DFT results

At the DFT (r2SCAN) level, cubic La4Ir6O19 (I23) shows a B/G of 2.17, a v_l of 4.97 km/s, a shear-wave speed c_s of 2.65 km/s, a mean sound velocity v_m of 2.96 km/s, a Debye temperature of 377 K and a glass limit of κ_lat of 1.0 W m⁻¹ K⁻¹.

At the DFT (r2SCAN) level, Ru2InP (Pmmn) (remark: metallic, and in good metals electrons carry most of the heat) shows a B/G of 2.31, a v_l of 5.43 km/s, a shear-wave speed c_s of 2.84 km/s, a mean sound velocity v_m of 3.18 km/s, a Debye temperature of 376 K and a glass limit of κ_lat of 0.98 W m⁻¹ K⁻¹.